[vdW-DF3-opt2] Zr2TiSe6 (space group P-31m, trigonal), nanosheet, 1 monolayer: energy of cleavage = 0.36 J/m^2
[r2SCAN] RuIr (space group P-3m1), (10-10) surface, 7.0 Å film: E_surf = 2.87 J/m^2